DFT results

Mg2 S1 Te1 (11-20) (space group R3m, No. 160), film thickness 8.5 Å / HISS+SOC / CBM depth below vacuum 2.90 eV
Pt3 Sc2 Sn1 (space group P-3m1, No. 164) / vdW-DF3-opt2 (remark: doubtful: it includes the strain energy of another functional's geometry) / ΔH_f -1.03 eV/atom
Cd2 Hg1 Se4 Sn1 (space group I-4, No. 82) / DFT-HSE06 / calculated band gap 1.08 eV
Al4 Ga4 Se5 Te3 (space group P3m1, No. 156), Sb(Se) center (site 2 of 5), substituted fraction x = 1/20 / HSE06+D3(BJ) / calculated max. energy gap near E_F 1.000 eV / calculated HOMO-LUMO energy gap ΔE_HL 0.198 eV / cell spin magnetic moment 1 Bohr magnetons / largest local spin magnetic moment μ_spin 0.312 Bohr magnetons